Crystal & Space group & Case & Theory & Result & experiment \\
\hline
TcZnCu2O6 & No. 69 & - & r2SCAN & ρ_calc 6.00 g/cc; energy relative to the most stable decomposition products 60 meV/atom; atomization energy per atom 4.45 eV per atom; electronic DOS g(EF) 0.02 per eV per atom & - \\
NaC4 & Cmcm & no spin & r²SCAN+rVV10 & ρ_calc 2.27 g/cc; atomization energy per atom 6.32 eV per atom; electronic DOS g(EF) 0.231 per eV per atom & - \\
NbZrTe2I2 & No. 44 & - & r²SCAN+rVV10 & ρ_calc 6.20 g/cc; energy relative to the most stable decomposition products 30 meV/atom; atomization energy per atom 4.30 eV per atom & - \\
Sn2Ni3Ti2 & No. 160 & - & PBE & ρ_calc 7.66 g/cc; energy relative to the most stable decomposition products 55 meV/atom; atomization energy per atom 4.90 eV per atom; electronic DOS g(EF) 0.56 per eV per atom & - \\
GdBa2NaTe4 & No. 139 & - & r²SCAN+rVV10 & ρ_calc 5.23 g/cc; energy relative to the most stable decomposition products 95 meV/atom; atomization energy per atom 4.22 eV per atom & - \\
RuLi2Si & No. 216 & - & r2SCAN & ρ_calc 4.93 g/cc; atomization energy per atom 3.86 eV per atom; electronic DOS g(EF) 0.36 per eV per atom & - \\
BiBeK & No. 194 & - & r²SCAN+rVV10 & ρ_calc 4.91 g/cc; energy relative to the most stable decomposition products 136 meV/atom; atomization energy per atom 2.63 eV per atom & - \\
Be2CO3F2 & No. 150 & - & r²SCAN+rVV10 & ρ_calc 2.63 g/cc; atomization energy per atom 5.66 eV per atom & - \\
MgMnGe & P4/nmm & - & PBE & ρ_calc 4.35 g/cc; energy relative to the most stable decomposition products 188 meV/atom; atomization energy per atom 3.05 eV per atom; electronic DOS g(EF) 0.16 per eV per atom & - \\
Ir3LuB2 & No. 191 & - & PBE & ρ_calc 15.98 g/cc; atomization energy per atom 7.10 eV per atom; electronic DOS g(EF) 0.29 per eV per atom & - \\
CrMgO4 & No. 63 & - & r²SCAN+U & ρ_calc 3.22 g/cc & - \\
PdCo3 & No. 221 & - & r2SCAN & ρ_calc 9.79 g/cc; energy relative to the most stable decomposition products 56 meV/atom; atomization energy per atom 4.52 eV per atom; electronic DOS g(EF) 0.73 per eV per atom & - \\
chalcopyrite AgTlTe2 & - & - & r2SCAN & ρ_calc 6.67 g/cc; energy relative to the most stable decomposition products 30 meV/atom; atomization energy per atom 2.54 eV per atom; electronic DOS g(EF) 0.006 per eV per atom & - \\
Lu2Ge2O7 & No. 92 & - & r2SCAN & ρ_calc 7.29 g/cc; atomization energy per atom 6.12 eV per atom & - \\
Al2BaSe4 & No. 125 & - & r²SCAN+rVV10 & ρ_calc 4.23 g/cc; energy relative to the most stable decomposition products -56 meV/atom; atomization energy per atom 4.45 eV per atom & Al2BaSe4 (P4/nnc): density 4.18 g/cm³ (directly measured density) \\
AlNiVSc & No. 216 & - & r2SCAN & ρ_calc 5.01 g/cc; atomization energy per atom 4.64 eV per atom; electronic DOS g(EF) 0.04 per eV per atom & - \\
LiSr2AlO4 & P21/m & - & PBE & ρ_calc 4.24 g/cc; energy relative to the most stable decomposition products -2 meV/atom; atomization energy per atom 5.32 eV per atom & - \\
Lu2Pm4O9 & No. 12 & - & r2SCAN & ρ_calc 8.15 g/cc; energy relative to the most stable decomposition products 10 meV/atom & - \\
In8CuZr2 & No. 123 & without spin polarization & r2SCAN & ρ_calc 7.99 g/cc; atomization energy per atom 3.33 eV per atom; electronic DOS g(EF) 0.267 per eV per atom & - \\
HoOCl & No. 59 & - & r²SCAN+rVV10 & ρ_calc 5.66 g/cc; energy relative to the most stable decomposition products 91 meV/atom & - \\
Ca2PbO4 & Pbam & - & r2SCAN & ρ_calc 6.04 g/cc; energy relative to the most stable decomposition products -53 meV/atom; atomization energy per atom 4.98 eV per atom & - \\
Fe2Se3 & No. 12 & - & r2SCAN & ρ_calc 4.51 g/cc; atomization energy per atom 3.71 eV per atom & - \\
Th8C & No. 225 & - & r²SCAN+rVV10 & ρ_calc 11.87 g/cc; energy relative to the most stable decomposition products 44 meV/atom; atomization energy per atom 6.56 eV per atom; electronic DOS g(EF) 1.06 per eV per atom & - \\
MnK2P & No. 129 & - & r2SCAN & ρ_calc 1.77 g/cc; energy relative to the most stable decomposition products 40 meV/atom; atomization energy per atom 2.56 eV per atom; electronic DOS g(EF) 0.42 per eV per atom & - \\
Nd3O4Cl & No. 51 & - & r2SCAN & ρ_calc 6.76 g/cc; energy relative to the most stable decomposition products 169 meV/atom & - \\
InAlSe3 & R3m & - & r2SCAN & ρ_calc 4.80 g/cc; energy relative to the most stable decomposition products 39 meV/atom; atomization energy per atom 3.54 eV per atom & - \\
InCuP2Se6 & No. 159 & - & r²SCAN+rVV10 & ρ_calc 4.93 g/cc; energy relative to the most stable decomposition products -3 meV/atom; atomization energy per atom 3.31 eV per atom & - \\
Rb2Be3(CN2)4 & C2 & - & r2SCAN & ρ_calc 2.41 g/cc; atomization energy per atom 5.39 eV per atom & - \\
Nb7Sb & No. 229 & - & PBE & ρ_calc 8.70 g/cc; energy relative to the most stable decomposition products 54 meV/atom; atomization energy per atom 6.54 eV per atom; electronic DOS g(EF) 0.71 per eV per atom & - \\
AlRhU & No. 189 & - & r2SCAN & ρ_calc 10.77 g/cc; energy relative to the most stable decomposition products 85 meV/atom; atomization energy per atom 5.53 eV per atom; electronic DOS g(EF) 0.77 per eV per atom & - \\
Mg3SnTe4 & P-3m1 & - & r2SCAN & ρ_calc 5.18 g/cc; energy relative to the most stable decomposition products 76 meV/atom; atomization energy per atom 2.97 eV per atom & - \\
ordered FeTe0.5Se1.5 & No. 6 & - & r2SCAN & ρ_calc 7.46 g/cc; atomization energy per atom 3.41 eV per atom & - \\